iridium [Fm-3m], H_i-O_Ir defect pair (O off-center), 108-site supercell, 5.18 Å apart, sharing no host neighbours, H beside 6 Ir, O beside 3 Ir
functional: PBEsol on rescaled r2SCAN geometries
remark: not checked against measurements; may include binding to the vacancy beside O
binding energy (positive if they attract): 0.023 eV

decomposition of surface-bound CH3C(O)O to surface-bound CH3CO and oxygen adatom on Rh(111)
functional: rev-vdW-DF2
C-O distance in the transition state (breaking bond): 1.74 Å
magnitude of the transition state's imaginary frequency (rigid slab): 392 cm-1
net Bader charge on the adsorbate in the transition state: -0.77 e
zero-point correction to the forward barrier: -0.07 eV

Ru(0001) with one hcp-bound O atom per four top-layer Ru atoms (2×2 periodicity), S atom (in CH3O3S; bonded to 3 O and C) of reacted MeSO3H (split into CH3O3S (on Ru) and H (on O)), coverage 0.99 per nm²
functional: RPBE ΔSCF on r2SCAN+rVV10 geometries
remark: its lab check passed, but had no case like this; other products may be lower
core-level S 2p3/2 binding energy (from the Fermi level, calibrated to one measured line): 168.23 eV

hydroxylated β-Ga2O3(010) surface (5.8 terminal OH nm⁻², 5.8 bridging OH nm⁻²), reaction (O)2GaMe* + H2O → (O)2Ga(OH)* + CH4 (co-reactant's ligand exchange; following O-H* + GaMe3 → O-GaMe2* + CH4 and then O-H* + O-GaMe2* → (O)2GaMe* + CH4; the grafted Ga is bonded to two O and two OH of the surface), 1.37 nm² cell
functional: rev-vdW-DF2//r2SCAN+rVV10
remark: r2SCAN+rVV10 missed its lab check on barriers; a higher saddle may lie on the way; a lower path may exist; the barrier may be largely the molecule's release from another site
activation barrier (from the adsorbed state): 1.48 eV
transition-state energy (relative to the separated reactants): 0.48 eV
reverse barrier (from the adsorbed products): 1.08 eV

ferroelectric LiTaO3 [R3c], Na on Ta's site
functional: DD-RSH-CAM
transition level above valence band (+4/+3): 2.27 eV
transition level below conduction band (+4/+3): 4.35 eV
transition level above valence band (-1/-2): 2.62 eV
transition level below conduction band (-1/-2): 4.00 eV
transition level above valence band (-2/-4): 2.74 eV
transition level below conduction band (-2/-4): 3.88 eV

V + Ga system (two neutral atoms in free space), lowest electronic state found, relative to the separate atoms
functional: scalar-relativistic CCSD(T)
remark: not checked against measurements; less sure, as one determinant describes the pair poorly
interaction energy (1.5 Å apart): 11.11 eV

Pd_4 cluster on monolayer MoS2, unreacted with the surface
functional: PBEsol
remark: the same calculation in r2SCAN+rVV10 missed its lab check
energy of the heaped or upright form less the flat-lying form: 0.10 eV

amorphous SiO2 with 4.1 OH per nm², reaction O-H* + SiH2(NEt2)2 → O-SiH2(NEt2)* + HNEt2 (SiH2(NEt2)2 = bis(diethylamino)silane) at a full inhibitor layer of (dimethylamino)trimethylsilane (bound by SiMe3(NMe2) + H* → SiC3H9* + C2H7N; 2.8 per nm²), less one molecule per cell,, 1.45 nm² cell, gas at 10 Pa
functional: transition-state theory on rev-vdW-DF2//r2SCAN+rVV10
remark: not checked against measurements; one patch of a glass that a learned potential made; the slab has a lower form; with estimated vibrations
Arrhenius activation energy of the reaction from the adsorbed state (250 °C): 0.50 eV
log10 of the rate constant of the reaction from the adsorbed state in s⁻¹ (250 °C): 6.3
log10 of the reverse rate constant in s⁻¹ (250 °C): 3.5
log10 of the reaction probability per collision (250 °C): -7.5

amorphous InGaZnO4 with 6.9 OH per nm², reaction HfCl4 → HfCl3* + Cl* at a full inhibitor layer of aniline (bound by aniline + OH* → C6H6N* + H2O; 4.3 per nm²), less one molecule per cell,, 1.16 nm² cell
functional: r2SCAN+rVV10
remark: not checked against measurements; from a constrained structure, not a true saddle; one patch of a glass that a learned potential made; the slab has a lower form
transition-state energy (relative to the separated reactants): -0.57 eV
activation barrier (from the adsorbed state): 0.69 eV
shift of the transition-state energy by the inhibitor (inhibited less uninhibited surface, each at its best site): 1.28 eV

bare (-111) surface of the monoclinic polymorph of ZrO2, ordered monolayer of the alcohol C18H38O (R-OH → RO* + H*, R = octadecyl, H* on a surface anion), 2.25 molecules per nm², 1 per cell
functional: rev-vdW-DF2
remark: not checked against measurements
reaction energy per molecule (from the uncoated surface and the gas, negative if favourable): -2.82 eV
reaction energy per area (from the uncoated surface and the gas, negative if favourable): -6.4 eV/nm²

beta-trisilicon tetranitride, O_i-Al_Si pair, charge +1, spin 1, about C1 symmetry, nucleus: Si with 4 N at 1.71 to 1.78 Å, 1.78 Å from the atom with the most spin
functional: HSE06
remark: the isotropic part lacks core polarization
principal ²⁹Si hyperfine value (smallest in size): 11.4 MHz
principal ²⁹Si hyperfine value (middle in size): 11.9 MHz
principal ²⁹Si hyperfine value (largest in size): 12.1 MHz

clean RuAl(110) surface, N atom (bonded to 2 C and Sn, and to Ru of the surface; one of 2 alike) of intact adsorbed Sn(NMe2)4, coverage 1.00 per nm²
functional: r2SCAN on r2SCAN+rVV10 geometries
remark: partly dissociated, with a bond stretched by over 18%; at best metastable, as a reacted form is lower
Bader charge of N (ground state): -1.17 e
Bader charge of N (with the core hole, counting its charge): -1.18 e
adsorbate's gain of Bader electrons with the core hole (which overstates the charge transfer): 0.73

an extra Ru atom in amorphous Si4O5N2, mean over cells' lowest sites
functional: HSE06 on r2SCAN geometries
remark: not checked against measurements; a learned potential made the glass; inside a band
transition level above valence band (+3/+2): -0.12 eV

a 6-atom Co cluster on bare TiC(100), lowest flat-lying form
functional: r2SCAN+rVV10
shortest Co-Co distance within the cluster: 2.22 Å
shortest distance to a surface C atom: 1.87 Å
net Bader charge on the cluster: 0.62 e
net Hirshfeld spin moment on the cluster: 11.8 μB
adhesion energy against the free cluster frozen in this shape (positive if bound): 12.69 eV

carborundum [F-43m], primary C recoil, bonded to 4 Si, 184-atom cell at 0 K, kicked along [0.17 -1 0.01], 48° from pointing at a bonded neighbour, on a line that passes 0.7 Å from the C atom 4.3 Å ahead, one trajectory after a recoil of 20.6 eV
functional: HSE06 on r2SCAN geometries
remark: not checked against measurements
energy stored in the relaxed damage: 11.48 eV

monoclinic hafnium dioxide [P21/c], Sn_Hf defect, neutral, 1e20 defects/cm³, averaged over directions
functional: HSE06 (partly with r2SCAN force constants) + T-matrix and Boltzmann transport
remark: the same calculation in r2SCAN missed its lab check; the host's anharmonic force constants fit less well than usual
lattice thermal conductivity at 300 K (with only the defect's mass change): 12.8 W/(m K)
lattice thermal conductivity at 300 K (with only the defect's force-constant change): 12.2 W/(m K)